Simulation summary

formula	system	functional	remark	shortest Ir–Ir bond [Å]	length of the longest iridium–iridium bond [Å]	d(Ir–S_ads) [Å]
bare Ir(111) slab	surface Ir atom (bonded to 9 Ir, and to S of the adsorbate; 0.1 Å above the adsorbate-free surface's top heavy atom; one of 3 alike) beside reacted SF4 (split into F3S (on Ir) and F (on Ir)), surface coverage 0.98 nm⁻²	r²SCAN+rVV10	other products may be lower	2.69	2.75	2.34